crystal	symmetry	theory	remark	energy of formation [eV per atom]
Li2CaSi	Pm-3m	TPSS	doubtful: it includes the strain energy of another functional's geometry	-0.1
ZnSn3O4	P4mm	PBE+rVV10L	doubtful: it includes the strain energy of another functional's geometry	-1.3
Mg2ScTa	Pmm2	PET-OMat-S (machine-learned potential)	-	0.2
HfTiCu2Ge2	Cmcm	PET-MAD-S 1.6 (machine-learned potential)	-	-0.5
normal spinel Mg2SnO4	Fd-3m	GGA-PBE	doubtful: it includes the strain energy of another functional's geometry	-2.3
Pb5HgS3Te3	P3m1	MS2	-	-0.2
NbTa2Ge2Si4	C2	GGA-PBE	-	-0.4
TiMg	P-6m2	GGA-PBE	-	0.2
Ba2AgAuBi2	P-6m2	MACE-MPA-0 (machine-learned potential)	-	-0.7
Cu2InAlO4	P-3m1	LDA	-	-1.8
Ga4O3	P21/m	SevenNet-l3i5 (machine-learned potential)	doubtful: it includes the strain energy of another functional's geometry	-1.0
Ti3C2Si	P63/mmc	r²SCAN	-	-1.0
CuMg4As3	P-6m2	revPBE	-	-0.2
Zr4TiC2N3	I4/mmm	r²SCAN	-	-1.6
IrCo5	Amm2	SevenNet-l3i5 (machine-learned potential)	-	0.0
Bi2Ga2Al2Se9	Pbam	GGA-PBEsol	-	-0.5
GdOsB2	Pnma	PBE+U	-	-0.5
In4AlSb5	R3m	rev-vdW-DF2	-	-0.1
In3B3N5As	P3m1	PET-OMat-S (machine-learned potential)	doubtful: it includes the strain energy of another functional's geometry	0.1
HfPtSe4	P2/m	r2SCAN+D3(BJ)	-	-0.9
Sr2Hg4CdTl	R-3m	GGA-PBEsol	-	-0.4
monoclinic GaAlO3	-	r²SCAN	doubtful: it includes the strain energy of another functional's geometry	-2.7
Nb3MoRu4	Pmmm	r²SCAN	-	-0.1
RuCoIr	P3m1	MACE-MPA-0 (machine-learned potential)	not the ground state	0.1